Simulation summary

Compound	Symmetry	System	Method	Result	experiment
beta-Li3PO4	Pmn2_1, No. 31	-	r2SCAN meta-GGA	crystallographic density D_x 2.51 g/cm^3; E_hull (compound itself excluded from the hull) -151 meV atom⁻¹; E_coh 5.02 eV/atom	density = 2.471 g/cm³ (β, powder, X-ray density, XRD Rietveld refinement)
La2BiO2	I4/mmm	-	r2SCAN meta-GGA	crystallographic density D_x 7.28 g/cm^3; E_hull (compound itself excluded from the hull) -101 meV atom⁻¹; E_coh 6.09 eV/atom; DOS at the Fermi level 0.15 per eV per atom	-
Y3TcO7	Amm2, No. 38	-	r2SCAN meta-GGA	crystallographic density D_x 5.58 g/cm^3; E_hull (compound itself excluded from the hull) 18 meV atom⁻¹; E_coh 6.69 eV/atom	-
NiSnSb	Pmn21	-	r2SCAN meta-GGA	crystallographic density D_x 7.95 g/cm^3; E_hull (compound itself excluded from the hull) 36 meV atom⁻¹; E_coh 3.63 eV/atom; DOS at the Fermi level 0.29 per eV per atom	-
LiZnP	F-43m, No. 216	-	LAK	crystallographic density D_x 3.58 g/cm^3; E_hull (compound itself excluded from the hull) -122 meV atom⁻¹	-
In5Te	Cm, No. 8	-	r²SCAN+rVV10	crystallographic density D_x 6.85 g/cm^3; E_hull (compound itself excluded from the hull) 64 meV atom⁻¹; E_coh 2.69 eV/atom; DOS at the Fermi level 0.40 per eV per atom	-
KLi2YI6	R3	-	r²SCAN+rVV10	crystallographic density D_x 4.08 g/cm^3; E_hull (compound itself excluded from the hull) 34 meV atom⁻¹; E_coh 3.23 eV/atom	-
cubic Laves phase ZrZn2	-	NSP calculation	r2SCAN meta-GGA	crystallographic density D_x 7.45 g/cm^3; E_coh 3.20 eV/atom; DOS at the Fermi level 1.442 per eV per atom	ZrZn2 (cubic, Fd-3m): density = 7.16 g/cm³
NaB3S5	Pna21	-	r²SCAN+rVV10	crystallographic density D_x 2.13 g/cm^3; E_hull (compound itself excluded from the hull) 19 meV atom⁻¹; E_coh 4.61 eV/atom	-
spinel CuInSnS4	Imma, No. 74	-	r²SCAN+rVV10	crystallographic density D_x 4.91 g/cm^3; E_hull (compound itself excluded from the hull) -27 meV atom⁻¹; E_coh 3.84 eV/atom	CuInSnS4 (cubic, Fd-3m): density = 4.906 g/cm³ (calculated from X-ray cell)
GdFeB4	Pbam	-	r2SCAN meta-GGA	crystallographic density D_x 7.27 g/cm^3; E_hull (compound itself excluded from the hull) -2 meV atom⁻¹; E_coh 6.12 eV/atom; DOS at the Fermi level 0.20 per eV per atom	-
Fe5Ga2Si	Pmmn	-	r2SCAN meta-GGA	crystallographic density D_x 7.65 g/cm^3; E_hull (compound itself excluded from the hull) 112 meV atom⁻¹; E_coh 4.26 eV/atom; DOS at the Fermi level 0.43 per eV per atom	-